DFT results

At the DFT-r2SCAN level, Ta3V2CN4 in P3m1 shows a volume of 10.1 Å³/atom.
According to rMS-RPBEl, CoInSn4 in P4/mmm has a density of states within about 0.2 eV of the Fermi level of 0.641 states/eV per atom.
According to DFT-PBEsol, Ge3Si2C in P3m1, no. 156 has a formation energy of 0.34 eV/atom.
According to DFT-PBEsol, AgScSe2 in R3m, no. 160 (under uniaxial strain of -1.5% in the [0001] direction) (remark: without LO-TO splitting) has a highest zone-center phonon frequency of 277 cm-1.